Computed values

When the reaction Rh(hfac)(CO)2* + H* → Rh(CO)2* + Hhfac* on Rh(111) precovered with 7.6 H per nm² (1.57 nm² cell, Hhfac: hexafluoroacetylacetone (enol), hfac: hexafluoroacetylacetonate) is calculated with optB88-vdW//rev-vdW-DF2 (remark: the same calculation in rev-vdW-DF2 missed its lab check on clean surfaces' barriers; the barrier may be too low, as DFT didn't follow the whole path; DFT didn't follow the whole path), the Ea relative to separately adsorbed reactants is 1.03 eV.